Task: estimate the r²SCAN result for a Hg₄Se₃S(114) slab [#115].
Answer: surface energy γ 0.20 J/m²

Task: estimate the HSE result for Nb₄Ra₅O₁₅ [#164].
Answer: theoretical band-gap energy 4.14 eV

Q: What does r²SCAN give for a Ti₃P(130) slab [#86]?
A: The surface energy γ is 2.20 J/m².

Task: estimate the r²SCAN result for a La₄O₄TeS₂(001) slab [#38] (remark: may be polar).
Answer: surface energy γ 0.81 J/m²

Task: estimate the HSE result for chalcopyrite silver aluminum ditelluride.
Answer: κ_L along a at 300 K (HSE06, BTE) 2.00 W/(m K), phononic thermal conductivity κ_ph parallel to the crystallographic b axis at 300 K from the BTE at the HSE06 level 2.00 W/(m K), lattice part of the thermal conductivity parallel to c at 300 K (Boltzmann transport theory, HSE06 hybrid DFT) 1.87 W/(m K), phonon mean-free-path at a normalised accumulated thermal conductivity of 0.5 at 300 K (Peierls–Boltzmann equation, HSE06) 90.0 nm, average isotopically pure lattice thermal conductivity at 300 K (BTE, HSE06) 1.97 W/(m K) and proportion of heat-carrying phonon scattering due to 4-phonon interactions at 300 K (Peierls-Boltzmann equation, HSE06 hybrid functional) 22.0 %

Q: What does strained cells' stresses (r2SCAN) give for defect chalcopyrite zinc indium selenide?
A: The longitudinal modulus C_L as entered in AMSET is 61 GPa.

Q: What does Boltzmann equation in r2SCAN give for H-lanthanum orthoborate [#11]?
A: The relative coherence contribution to the lattice thermal conductivity at 300 K (BTE, r2SCAN) is 14.67 %, the ratio of maximum to minimum directional lattice thermal conductivity at 300 K from the Boltzmann transport equation with the r2SCAN functional is 1.80, the smallest principal value of the lattice thermal conductivity tensor at 300 K from the Boltzmann transport equation with r²SCAN is 1.75 W/(m K), the mean phonon Γ/ω at 300 K (r2SCAN BTE) is 5.68 % and the Tr(κ_L)/3 (r2SCAN, T = 300 K) is 2.48 W/(m K).

Q: What does r²SCAN give for Al₆PtCa [#123]?
A: The crystallographic density D_x is 4.26 g/cm3, the formation energy ΔE_cp relative to the most competing phases is 20 meV per atom and the DOS at the Fermi level is 0.31 per eV per atom.